First-principles data

compound  symmetry  system  theory  remark  result
O4PtSn  Cmmm, orthorhombic  -  HISS  -  theoretical band gap 2.8 eV
BaHfSe3(001) surface  Cmcm, orthorhombic  7.8 Å thin film  HISS  doubtful: it includes the strain energy of another functional's geometry  surface energy 0.4 J/m²
MgScSe2  R3m  P substituting for Se (site 1 of 2), 1 in 14  hybrid DFT (HSE06)  -  substitution energy 0.5 eV
Fr2Se3  Cc  neutral He interstitial, 30-atom cell, Se-rich  DFT (r2SCAN)  -  formation energy 0.2 eV
BrRhTe  P3m1, trigonal  -  rVV10  -  volume 26 Å³ per atom
Ni2SSe2Sn  C2/m, monoclinic  -  DFT (r2SCAN)  -  density of states within about 0.4 eV of the Fermi level 0.533 states/eV per atom; shear modulus (Hill average) 29.12 GPa; Young's modulus (Hill average) 75.83 GPa; highest zone-centre vibration of the computed cell 326.9 cm⁻¹; energy of mixing from SnNi2Se3 and SnNi2S3 in the P-3m1 structure 18.18 meV/atom; Poisson's ratio (Hill average) 0.302
Hf2GeN  P63/mmc  (11-20) surface, 8.0 Å film  DFT (r2SCAN)  -  surface energy 1.7 J/m²
ordered Cd0.75Hg0.25S0.25Se0.75  Amm2, orthorhombic  -  LAK  -  electron effective mass 0.09 electron masses